Relaxed structures from a DFT study of the reaction O-H* + SiCl4 + pyridine → O-SiCl3* + pyridine·HCl (first ligand exchange) on α-cristobalite SiO2(101) with 4.9 single silanols per nm²

They can include metastable forms, forms that only their symmetry keeps from distorting, and reference structures, such as a clean host or a free molecule. Many lattices were held, and may come from another functional. Learned potentials proposed many of the starting structures, and made any amorphous part.

A slab (5 C, 4 Cl, 21 H, 1 N, 64 O and 33 Si atoms), relaxed in r2SCAN+rVV10 with the first 40 atoms held:
128
Lattice="12.8567 0 0 -2.0524 12.6918 0 0 0 25" pbc="T T F"
H 7.08 2.814 6
H 3.353 5.987 6
H -0.375 9.16 6
H 8.755 12.333 6
H 1.73 0.184 6.474
H 10.859 3.357 6.474
H 7.132 6.53 6.474
H 3.405 9.703 6.474
O 5.86 1.102 7.332
O 2.133 4.275 7.332
O 11.262 7.448 7.332
O 7.535 10.621 7.332
Si 6.589 2.542 7.355
Si 2.862 5.715 7.355
Si -0.866 8.888 7.355
Si 8.264 12.061 7.355
Si 2.254 0.294 7.843
O 9.266 0.518 7.774
Si 11.383 3.467 7.843
O 5.539 3.691 7.774
Si 7.656 6.64 7.843
O 1.812 6.864 7.774
Si 3.929 9.813 7.843
O 10.942 10.037 7.774
O 0 2.816 7.898
O 9.129 5.989 7.898
O 5.402 9.162 7.898
O 1.675 12.335 7.898
Si 5.232 0.017 8.345
O 2.383 1.84 8.29
Si 1.505 3.19 8.345
O 11.512 5.013 8.29
Si 10.634 6.363 8.345
O 7.785 8.186 8.29
Si 6.907 9.536 8.345
O 4.058 11.358 8.29
O 7.806 2.577 8.414
O 4.078 5.75 8.414
O 0.351 8.923 8.414
O 9.48 12.096 8.414
Si 9.107 1.72 8.855
O 10.409 2.676 8.865
Si 5.379 4.891 8.851
O 6.68 5.849 8.866
Si 1.652 8.065 8.853
O 2.954 9.022 8.867
Si 10.781 11.239 8.853
O -0.774 12.196 8.867
O 5.247 0.673 9.816
O 1.515 3.832 9.826
O 10.67 7.015 9.817
O 6.897 10.173 9.83
O 5.188 4.301 10.343
O 1.462 7.476 10.346
O 8.931 1.158 10.361
O 10.592 10.664 10.353
O 9.158 5.386 11.214
Si 9.964 6.791 11.243
O 1.718 11.73 11.243
Si 4.564 0.452 11.255
O 0.037 2.2 11.264
Si 0.833 3.613 11.266
O 5.421 8.585 11.318
Si 6.23 9.99 11.289
O 8.958 8.016 11.541
O 3.547 1.671 11.565
O -0.18 4.83 11.588
O 5.255 11.233 11.614
Si 9.376 1.405 11.9
Si 5.648 4.55 11.877
Si 1.923 7.713 11.882
Si 11.057 10.889 11.889
O 10.838 0.787 12.206
O 9.508 2.979 12.246
O 7.118 3.946 12.157
O 5.769 6.124 12.2
O 3.381 7.09 12.166
O 2.044 9.287 12.213
O -0.325 10.299 12.155
O -1.701 12.458 12.256
O 5.712 0.487 12.386
Si 12.395 1.151 12.401
O 1.989 3.638 12.401
Si 8.662 4.348 12.365
O 11.107 6.803 12.39
Si 4.926 7.487 12.41
O 7.417 9.99 12.395
Si 1.229 10.669 12.374
Si 3.321 2.777 12.73
Si -0.418 5.951 12.737
Si 8.729 9.104 12.722
O 4.585 3.781 12.829
O 0.849 6.95 12.826
O 10.003 10.102 12.836
Si 4.986 12.334 12.788
O 8.312 0.655 12.855
O 8.903 5.059 13.817
O 1.491 11.318 13.848
O -0.198 1.802 13.875
O 5.128 8.055 13.916
O 2.97 2.037 14.141
H 9.815 5.025 14.146
O 8.418 8.327 14.119
H 0.729 1.8 14.16
O -0.767 5.23 14.158
H 8.67 7.395 14.176
H 6.033 8.272 14.181
H 2.412 11.286 14.159
O 4.643 11.662 14.203
H 3.413 1.201 14.329
H -0.356 4.377 14.34
H 7.831 12.142 14.559
H 5.396 11.265 14.764
Cl -0.856 8.836 15.114
C 7.861 11.386 15.339
Cl 2.423 8.508 15.618
N 6.704 10.769 15.606
H 9.957 11.602 15.739
C 9.041 11.084 16.002
Si 0.636 8.89 16.472
C 6.687 9.824 16.55
H 5.728 9.344 16.729
C 9.017 10.107 16.988
C 7.819 9.464 17.268
Cl 0.668 10.724 17.337
H 9.924 9.843 17.524
Cl 0.265 7.502 17.902
H 7.758 8.689 18.024

A slab (3 Cl, 15 H, 64 O and 33 Si atoms), relaxed in r2SCAN+rVV10 with the first 40 atoms held:
115
Lattice="12.8567 0 0 -2.0524 12.6918 0 0 0 25" pbc="T T F"
H 7.08 2.814 6
H 3.353 5.987 6
H -0.375 9.16 6
H 8.755 12.333 6
H 1.73 0.184 6.474
H 10.859 3.357 6.474
H 7.132 6.53 6.474
H 3.405 9.703 6.474
O 5.86 1.102 7.332
O 2.133 4.275 7.332
O 11.262 7.448 7.332
O 7.535 10.621 7.332
Si 6.589 2.542 7.355
Si 2.862 5.715 7.355
Si -0.866 8.888 7.355
Si 8.264 12.061 7.355
Si 2.254 0.295 7.843
O 9.267 0.518 7.774
Si 11.383 3.467 7.843
O 5.539 3.691 7.774
Si 7.656 6.64 7.843
O 1.812 6.864 7.774
Si 3.929 9.813 7.843
O 10.941 10.037 7.774
O 0 2.816 7.898
O 9.129 5.989 7.898
O 5.402 9.162 7.898
O 1.675 12.335 7.898
Si 5.232 0.017 8.345
O 2.383 1.84 8.29
Si 1.505 3.19 8.345
O 11.512 5.013 8.29
Si 10.634 6.363 8.345
O 7.785 8.186 8.29
Si 6.907 9.536 8.345
O 4.058 11.358 8.29
O 7.806 2.577 8.414
O 4.078 5.75 8.414
O 0.351 8.923 8.414
O 9.481 12.096 8.414
Si 9.108 1.72 8.854
O 10.409 2.676 8.864
Si 5.379 4.893 8.853
O 6.681 5.849 8.865
Si 1.651 8.064 8.852
O 2.952 9.023 8.867
Si 10.775 11.238 8.85
O -0.772 12.187 8.868
O 5.243 0.636 9.841
O 1.527 3.833 9.821
O 10.67 7.012 9.819
O 6.932 10.18 9.821
O 1.462 7.48 10.348
O 10.532 10.665 10.341
O 8.929 1.153 10.356
O 5.19 4.326 10.355
O 0.112 2.133 11.239
O 9.216 5.328 11.208
O 5.455 8.521 11.218
Si 4.604 0.412 11.306
Si 0.863 3.569 11.262
Si 9.991 6.751 11.253
Si 6.254 9.932 11.258
O 1.723 11.705 11.285
O -0.174 4.762 11.598
O 8.96 7.946 11.584
O 5.245 11.143 11.594
O 3.605 1.634 11.656
Si 9.406 1.364 11.892
Si 5.678 4.549 11.886
Si 1.928 7.68 11.887
Si 11.027 10.841 11.87
O -0.358 10.191 12.025
O 10.88 0.753 12.138
O 7.148 3.935 12.128
O 3.406 7.092 12.141
O 9.526 2.93 12.276
O 5.795 6.116 12.259
O 2.026 9.252 12.262
Si 1.165 10.608 12.326
O -1.673 12.396 12.279
O 5.762 0.395 12.431
Si 12.432 1.104 12.382
O 2.029 3.618 12.38
Si 8.696 4.309 12.365
O 11.147 6.768 12.385
Si 4.951 7.488 12.369
O 7.413 9.931 12.386
Si -0.397 5.892 12.742
Si 8.724 9.056 12.744
O 8.348 0.588 12.83
Si 3.357 2.784 12.773
O 4.63 3.777 12.847
O 0.879 6.885 12.828
O 9.998 10.051 12.837
Si 5.054 12.242 12.777
O -0.185 1.798 13.838
O 8.919 5.031 13.813
O 5.17 8.193 13.823
O 1.318 11.27 13.806
O 8.373 8.312 14.149
H 0.72 1.757 14.181
O 2.968 2.147 14.216
H 9.818 4.974 14.169
O -0.753 5.175 14.16
H 6.079 8.182 14.161
H 4.891 10.552 14.238
O 4.88 11.516 14.21
H -0.381 4.3 14.323
H 8.688 7.405 14.26
H 3.588 1.577 14.688
Si 1.377 10.995 15.383
Cl 2.46 9.341 15.79
Cl -0.504 10.783 16.094
Cl 2.243 12.606 16.273

A slab (3 Cl, 15 H, 64 O and 33 Si atoms), relaxed in r2SCAN+rVV10 with the first 40 atoms held:
115
Lattice="12.8567 0 0 -2.0524 12.6918 0 0 0 25" pbc="T T F"
H 7.08 2.814 6
H 3.353 5.987 6
H -0.375 9.16 6
H 8.755 12.333 6
H 1.73 0.184 6.474
H 10.859 3.357 6.474
H 7.132 6.53 6.474
H 3.405 9.703 6.474
O 5.86 1.102 7.332
O 2.133 4.275 7.332
O 11.262 7.448 7.332
O 7.535 10.621 7.332
Si 6.589 2.542 7.355
Si 2.862 5.715 7.355
Si -0.866 8.888 7.355
Si 8.264 12.061 7.355
Si 2.254 0.295 7.843
O 9.267 0.518 7.774
Si 11.383 3.467 7.843
O 5.539 3.691 7.774
Si 7.656 6.64 7.843
O 1.812 6.864 7.774
Si 3.929 9.813 7.843
O 10.941 10.037 7.774
O 0 2.816 7.898
O 9.129 5.989 7.898
O 5.402 9.162 7.898
O 1.675 12.335 7.898
Si 5.232 0.017 8.345
O 2.383 1.84 8.29
Si 1.505 3.19 8.345
O 11.512 5.013 8.29
Si 10.634 6.363 8.345
O 7.785 8.186 8.29
Si 6.907 9.536 8.345
O 4.058 11.358 8.29
O 7.806 2.577 8.414
O 4.078 5.75 8.414
O 0.351 8.923 8.414
O 9.481 12.096 8.414
Si 9.108 1.722 8.85
O 10.409 2.677 8.865
Si 5.378 4.891 8.854
O 6.68 5.848 8.865
Si 1.65 8.066 8.856
O 2.955 9.02 8.867
Si 10.777 11.238 8.851
O -0.772 12.189 8.867
O 5.256 0.641 9.832
O 1.534 3.836 9.822
O 10.67 7.013 9.818
O 6.914 10.159 9.835
O 5.188 4.303 10.348
O 10.543 10.667 10.343
O 8.933 1.156 10.354
O 1.446 7.51 10.36
O 0.111 2.144 11.231
O 9.178 5.357 11.202
Si 9.98 6.765 11.248
Si 4.588 0.4 11.276
Si 0.869 3.576 11.263
O 5.454 8.532 11.3
Si 6.262 9.934 11.292
O 1.741 11.68 11.266
O 3.572 1.612 11.6
O -0.168 4.769 11.597
O 8.968 7.977 11.573
O 5.269 11.171 11.616
Si 9.425 1.395 11.879
Si 5.663 4.521 11.883
Si 1.918 7.689 11.901
Si 11.05 10.851 11.869
O -0.336 10.211 12.03
O 10.886 0.769 12.14
O 7.14 3.916 12.13
O 3.388 7.069 12.119
O 9.542 2.962 12.248
O 5.774 6.088 12.245
O 2.028 9.248 12.33
O -1.662 12.411 12.267
O 5.753 0.427 12.403
Si 12.442 1.114 12.377
O 2.029 3.609 12.392
Si 8.681 4.324 12.356
O 11.132 6.761 12.384
Si 4.928 7.456 12.404
O 7.431 9.949 12.41
Si 1.186 10.625 12.369
Si 3.345 2.736 12.748
Si -0.407 5.893 12.742
Si 5.058 12.313 12.736
O 8.359 0.635 12.831
O 4.619 3.729 12.835
O 0.864 6.889 12.836
Si 8.747 9.071 12.752
O 10.018 10.072 12.841
O -0.177 1.807 13.833
O 8.907 5.035 13.808
O 1.336 11.373 13.81
O 5.081 8.068 13.896
H 0.733 1.772 14.166
O 2.992 2.005 14.161
H 9.81 4.983 14.157
O -0.768 5.169 14.156
H 8.706 7.383 14.224
H 5.975 8.199 14.24
O 8.442 8.31 14.154
O 4.859 11.593 14.17
H 3.359 1.123 14.301
H -0.396 4.293 14.315
H 1.737 10.882 14.538
Si 4.923 11.294 15.731
Cl 3.294 10.18 16.246
Cl 6.594 10.26 16.186
Cl 6.929 0.332 16.778

A slab (3 Cl, 15 H, 64 O and 33 Si atoms), relaxed in r2SCAN+rVV10 with the first 40 atoms held:
115
Lattice="12.8567 0 0 -2.0524 12.6918 0 0 0 25" pbc="T T F"
H 7.08 2.814 6
H 3.353 5.987 6
H -0.375 9.16 6
H 8.755 12.333 6
H 1.73 0.184 6.474
H 10.859 3.357 6.474
H 7.132 6.53 6.474
H 3.405 9.703 6.474
O 5.86 1.102 7.332
O 2.133 4.275 7.332
O 11.262 7.448 7.332
O 7.535 10.621 7.332
Si 6.589 2.542 7.355
Si 2.862 5.715 7.355
Si -0.866 8.888 7.355
Si 8.264 12.061 7.355
Si 2.254 0.295 7.843
O 9.267 0.518 7.774
Si 11.383 3.467 7.843
O 5.539 3.691 7.774
Si 7.656 6.64 7.843
O 1.812 6.864 7.774
Si 3.929 9.813 7.843
O 10.941 10.037 7.774
O 0 2.816 7.898
O 9.129 5.989 7.898
O 5.402 9.162 7.898
O 1.675 12.335 7.898
Si 5.232 0.017 8.345
O 2.383 1.84 8.29
Si 1.505 3.19 8.345
O 11.512 5.013 8.29
Si 10.634 6.363 8.345
O 7.785 8.186 8.29
Si 6.907 9.536 8.345
O 4.058 11.358 8.29
O 7.806 2.577 8.414
O 4.078 5.75 8.414
O 0.351 8.923 8.414
O 9.481 12.096 8.414
Si 10.774 11.238 8.848
Si 9.107 1.72 8.852
O 10.409 2.676 8.864
Si 5.38 4.894 8.852
O 6.682 5.849 8.865
Si 1.651 8.065 8.852
O 2.953 9.022 8.868
O -0.771 12.184 8.869
O 5.242 0.614 9.85
O 1.538 3.825 9.827
O 10.678 7.014 9.818
O 6.932 10.183 9.821
O 1.454 7.484 10.348
O 10.511 10.663 10.333
O 8.925 1.149 10.351
O 5.201 4.327 10.355
O 0.153 2.094 11.231
O 9.247 5.311 11.203
O 5.484 8.509 11.221
Si 4.631 0.392 11.327
Si 0.888 3.537 11.271
Si 10.015 6.736 11.256
Si 6.275 9.924 11.267
O 1.765 11.678 11.352
O -0.167 4.71 11.619
O 8.978 7.921 11.604
O 5.261 11.126 11.625
O 3.629 1.611 11.673
Si 9.431 1.352 11.878
Si 5.705 4.545 11.881
Si 1.942 7.653 11.883
Si 11.039 10.815 11.852
O -0.348 10.152 11.953
O 10.904 0.727 12.089
O 7.175 3.925 12.114
O 3.427 7.066 12.094
O 9.559 2.915 12.267
O 5.823 6.11 12.265
O 2.031 9.215 12.303
Si 1.156 10.566 12.346
O -1.647 12.363 12.285
O 5.801 0.395 12.439
Si 12.452 1.07 12.367
O 2.051 3.585 12.394
Si 8.724 4.292 12.358
O 11.18 6.748 12.379
Si 4.963 7.474 12.36
O 7.443 9.919 12.384
Si -0.377 5.858 12.745
O 8.388 0.583 12.834
Si 3.392 2.771 12.782
O 4.661 3.77 12.843
O 0.918 6.825 12.82
Si 8.747 9.039 12.755
O 10.028 10.027 12.839
Si 5.092 12.243 12.795
O -0.198 1.77 13.825
O 8.944 5.008 13.808
O 5.128 8.179 13.82
O 1.208 11.186 13.854
H 0.663 1.627 14.243
O 3.056 2.142 14.243
H 9.844 4.952 14.164
O -0.744 5.166 14.174
H 6.025 8.195 14.184
O 8.399 8.312 14.167
H 8.71 7.406 14.286
H 4.77 10.611 14.291
O 4.962 11.554 14.25
H -0.357 4.301 14.358
H 3.742 1.649 14.702
Si 0.726 10.814 15.344
Cl -0.048 8.946 15.395
Cl -0.696 12.137 15.928
Cl 2.309 10.947 16.589

A slab (3 Cl, 15 H, 64 O and 33 Si atoms), relaxed in r2SCAN+rVV10 with the first 40 atoms held:
115
Lattice="12.8567 0 0 -2.0524 12.6918 0 0 0 25" pbc="T T F"
H 7.08 2.814 6
H 3.353 5.987 6
H -0.375 9.16 6
H 8.755 12.333 6
H 1.73 0.184 6.474
H 10.859 3.357 6.474
H 7.132 6.53 6.474
H 3.405 9.703 6.474
O 5.86 1.102 7.332
O 2.133 4.275 7.332
O 11.262 7.448 7.332
O 7.535 10.621 7.332
Si 6.589 2.542 7.355
Si 2.862 5.715 7.355
Si -0.866 8.888 7.355
Si 8.264 12.061 7.355
Si 2.254 0.294 7.843
O 9.266 0.518 7.774
Si 11.383 3.467 7.843
O 5.539 3.691 7.774
Si 7.656 6.64 7.843
O 1.812 6.864 7.774
Si 3.929 9.813 7.843
O 10.942 10.037 7.774
O 0 2.816 7.898
O 9.129 5.989 7.898
O 5.402 9.162 7.898
O 1.675 12.335 7.898
Si 5.232 0.017 8.345
O 2.383 1.84 8.29
Si 1.505 3.19 8.345
O 11.512 5.013 8.29
Si 10.634 6.363 8.345
O 7.785 8.186 8.29
Si 6.907 9.536 8.345
O 4.058 11.358 8.29
O 7.806 2.577 8.414
O 4.078 5.75 8.414
O 0.351 8.923 8.414
O 9.48 12.096 8.414
Si 10.775 11.238 8.85
Si 9.108 1.719 8.855
O 10.409 2.676 8.865
Si 5.38 4.893 8.854
O 6.681 5.849 8.866
Si 1.652 8.065 8.852
O 2.952 9.023 8.868
O -0.772 12.187 8.869
O 5.248 0.638 9.84
O 1.525 3.829 9.824
O 10.667 7.013 9.819
O 6.93 10.185 9.82
O 1.464 7.477 10.347
O 10.53 10.662 10.338
O 8.931 1.147 10.354
O 5.194 4.327 10.357
O 9.219 5.329 11.214
O 5.464 8.518 11.218
Si 4.607 0.415 11.303
O 0.108 2.136 11.251
Si 0.864 3.57 11.269
Si 9.992 6.752 11.255
Si 6.255 9.934 11.259
O 1.724 11.709 11.28
O -0.166 4.768 11.608
O 8.961 7.947 11.59
O 5.24 11.139 11.601
O 3.609 1.637 11.65
Si 9.409 1.357 11.891
Si 5.683 4.548 11.887
Si 1.935 7.682 11.883
Si 11.032 10.838 11.866
O -0.353 10.186 12.014
O 10.881 0.744 12.139
O 7.152 3.932 12.131
O 3.412 7.091 12.139
O 9.53 2.924 12.267
O 5.801 6.115 12.261
O 2.036 9.255 12.251
Si 1.168 10.608 12.316
O -1.665 12.393 12.271
O 5.762 0.396 12.431
Si 12.433 1.097 12.388
O 2.032 3.616 12.386
Si 8.701 4.304 12.367
O 11.151 6.774 12.385
Si 4.958 7.487 12.369
O 7.419 9.939 12.383
Si -0.392 5.902 12.746
Si 8.726 9.062 12.744
O 8.349 0.586 12.83
Si 3.362 2.782 12.773
O 4.634 3.777 12.848
O 0.886 6.894 12.829
O 10.005 10.051 12.837
Si 5.054 12.243 12.781
O 8.927 5.013 13.819
O 5.172 8.193 13.823
O 1.317 11.264 13.8
O -0.189 1.771 13.851
H 0.716 1.733 14.194
O 2.982 2.137 14.215
H 9.828 4.958 14.17
O -0.754 5.201 14.17
H 6.081 8.19 14.161
O 8.368 8.33 14.153
H 4.862 10.563 14.25
O 4.881 11.527 14.22
H 8.707 7.437 14.289
H -0.329 4.363 14.382
H 3.599 1.552 14.671
Si 1.314 10.926 15.368
Cl 2.451 9.303 15.759
Cl -0.586 10.601 15.978
Cl 2.07 12.534 16.354

A slab (3 Cl, 15 H, 64 O and 33 Si atoms), relaxed in r2SCAN+rVV10 with the first 40 atoms held:
115
Lattice="12.8567 0 0 -2.0524 12.6918 0 0 0 25" pbc="T T F"
H 7.08 2.814 6
H 3.353 5.987 6
H -0.375 9.16 6
H 8.755 12.333 6
H 1.73 0.184 6.474
H 10.859 3.357 6.474
H 7.132 6.53 6.474
H 3.405 9.703 6.474
O 5.86 1.102 7.332
O 2.133 4.275 7.332
O 11.262 7.448 7.332
O 7.535 10.621 7.332
Si 6.589 2.542 7.355
Si 2.862 5.715 7.355
Si -0.866 8.888 7.355
Si 8.264 12.061 7.355
Si 2.254 0.295 7.843
O 9.267 0.518 7.774
Si 11.383 3.467 7.843
O 5.539 3.691 7.774
Si 7.656 6.64 7.843
O 1.812 6.864 7.774
Si 3.929 9.813 7.843
O 10.941 10.037 7.774
O 0 2.816 7.898
O 9.129 5.989 7.898
O 5.402 9.162 7.898
O 1.675 12.335 7.898
Si 5.232 0.017 8.345
O 2.383 1.84 8.29
Si 1.505 3.19 8.345
O 11.512 5.013 8.29
Si 10.634 6.363 8.345
O 7.785 8.186 8.29
Si 6.907 9.536 8.345
O 4.058 11.358 8.29
O 7.806 2.577 8.414
O 4.078 5.75 8.414
O 0.351 8.923 8.414
O 9.481 12.096 8.414
Si 9.107 1.722 8.848
Si 5.374 4.891 8.846
Si 10.776 11.239 8.85
O 10.41 2.677 8.867
O 6.682 5.842 8.868
Si 1.652 8.066 8.857
O 2.955 9.023 8.865
O -0.771 12.188 8.869
O 5.271 0.643 9.831
O 1.545 3.818 9.831
O 10.681 6.978 9.836
O 6.92 10.166 9.833
O 5.142 4.288 10.326
O 10.523 10.685 10.345
O 8.923 1.162 10.353
O 1.474 7.507 10.36
O 0.14 2.096 11.223
O 1.797 11.635 11.243
Si 4.623 0.362 11.277
Si 0.896 3.53 11.276
O 9.228 5.323 11.265
Si 10.051 6.722 11.295
O 5.555 8.464 11.291
Si 6.31 9.893 11.3
O 3.592 1.553 11.631
O -0.135 4.714 11.64
O 9.039 7.932 11.633
O 5.281 11.085 11.675
Si 5.687 4.465 11.836
Si 9.438 1.352 11.875
Si 1.974 7.681 11.896
O -0.306 10.179 11.937
Si 11.081 10.83 11.856
O 7.155 3.805 11.973
O 10.904 0.715 12.08
O 3.45 7.06 12.089
O 5.824 6.019 12.235
O 9.548 2.906 12.314
Si 8.662 4.259 12.338
O 2.071 9.237 12.331
Si 1.204 10.592 12.344
O -1.623 12.384 12.305
O 5.791 0.387 12.398
Si 12.448 1.076 12.362
O 2.054 3.517 12.408
O 11.209 6.698 12.418
Si 4.995 7.403 12.393
O 7.498 9.934 12.394
O 8.393 0.573 12.83
Si 3.395 2.695 12.764
O 4.677 3.676 12.829
Si -0.312 5.852 12.791
O 0.937 6.873 12.829
Si 8.802 9.057 12.774
Si 5.082 12.259 12.759
O 10.079 10.048 12.854
O -0.26 1.788 13.823
O 8.77 5.005 13.785
O 1.304 11.25 13.825
O 5.16 7.999 13.887
H 0.845 12.084 13.971
H 0.626 1.817 14.208
O 3.099 1.989 14.205
O -0.458 5.158 14.245
H 6.057 8.153 14.211
O 8.456 8.347 14.195
O 4.898 11.598 14.23
H -0.613 4.207 14.255
H 8.828 7.47 14.345
H 8.689 4.468 14.578
H 3.855 1.744 14.752
Si 4.665 11.949 15.771
Cl 5.913 1.143 15.926
Cl 3.419 10.62 16.615
Cl 6.432 11.973 16.751
